Computed values

1. monoclinic zirconium dioxide, Si-Al pair (Si_Zr–Al_Zr), charge 0, spin 1/2, about C1 symmetry, nucleus: Zr with 7 O at 2.04 to 2.36 Å, 2.16 Å from the atom with the most spin: DD-PBE0 on HSE06 geometries (remark: a lower, rearranged state exists; the isotropic part lacks core polarization) axial ⁹¹Zr hyperfine coupling b (A∥ = a + 2b) -0.45 MHz